DFT results

Hf4NbC5 (I4/m)
functional: PBEsol+DMFT
calculated band-gap energy: 0.00 eV

PtSSe (Pm, #6), Pm site ordering, fraction of unlike pairs = 46%
functional: r2SCAN+D3(BJ)
calculated band-gap energy: 0.55 eV

HfS3 (Cmcm)
functional: DD-RSH-CAM
calculated band-gap energy: 1.97 eV
experimental value: HfS3 (ZrSe3 type, P21/m): optical gap 1.95 eV (diffuse reflectance spectroscopy)

FePd₇ (Fm-3m, #225), +1.5% isotropic strain within the (110) plane
functional: LDA
calculated band-gap energy: 0.00 eV

Br₃Rb (R-3m, #166)
functional: r2SCAN
calculated band-gap energy: 2.35 eV

TiOI2 (R3m)
functional: rev-vdW-DF2
calculated band-gap energy: 0.00 eV

SSbSc₃Te₅ (R3m, #160)
functional: HSE06+D3(BJ)
calculated band-gap energy: 0.66 eV

In₈O₈STe₃ (P4/mmm, #123)
functional: HSE06
calculated band-gap energy: 0.00 eV

ScV2 (P6/mmm), +2% biaxial strain in the (0001) plane
functional: HSE06
calculated band-gap energy: 0.00 eV

BaGa₂HgZn (Imm2, #44)
functional: HSE12s
calculated band-gap energy: 0.00 eV

Li2MnZrSe4 (P2/m), spins alternating (010) planes
functional: HSE06
calculated band-gap energy: 0.83 eV

AgCo₃TaTi (R3m, #160)
functional: HISS
calculated band-gap energy: 0.00 eV